First-principles data

simple cubic Ge, (111) surface, 7.7 Å slab / DFT (r2SCAN) / surface energy: 0.68 J/m2; vs observed: Ge (Fd-3m): surface energy = 1.06 J/m² ((111) face)
layered LiCoO2 (R-3m, No. 166), (11-20) surface, 8.5 Å slab / DFT-PBEsol (remark: doubtful: it includes the strain energy of another functional's geometry) / surface energy: 2.30 J/m2
RuCoGeSi (P21, No. 4), (001) surface, 9.4 Å slab / MACE-MPA-0 (machine-learned potential) / surface energy: 1.78 J/m2
1T-NiTe2 (P-3m1), (10-10) surface, 10.0 Å film / DFT-PBE / surface energy: 0.40 J/m2